{"formula": "Al₂GaBSb₄", "sg": "Imm2, No. 44", "xc": "r2SCAN", "volume [Å³/atom]": 26.5}
{"formula": "Ti₃VMo₄Pd₄ intermetallic", "sg": "Amm2, No. 38", "xc": "PBEsol", "density of states within about 0.4 eV of the Fermi level [states/eV per atom]": 0.683, "energy relative to the I4mm order [meV/atom]": -0.048}